First-principles data

DFT-r2SCAN run on Ge in Fd3̄m, N substituting for Ge at the 90° Shockley partial, Burgers vector 1/6⟨112⟩, line along ⟨110⟩, glide plane (111), core structure: glide set, with the double-period reconstruction, one defect per 16.1 Å of line finished: nearest-neighbour distance of N in the bulk, charge state -1 = 1.94 Å, Löwdin charge of N in the bulk, charge state -1 = -0.76 e